{"compound": "bond-breaking step SiH₄* → SiH₃* + hydrogen adatom on molybdenum (110) with a preadsorbed (CH₃)₃CN density of 1.7 nm⁻²", "system": "supercell area of 1.75 nm²", "method": "harmonic transition-state theory on RPBE//rev-vdW-DF2", "remark": "an adsorbed state may be short-lived; no saddle was found on the path", "common logarithm of the rate constant of the back reaction in s⁻¹ per site, at 300 °C and unit coverages": 9.9}